| Crystal | Symmetry | Functional | Mean distance from Ge to its 2 nearest neighbours [Å] |
|---|---|---|---|
| monoclinic Ge2COS | Cc | PBE | 1.850 |